Calculated properties

Within HSE06, Mn$_2$FeTaO$_6$ [#146] is found to have a computed smallest direct band-gap energy E$_g$,dir of 2.84 eV and a computed band gap with SOC of 2.82 eV.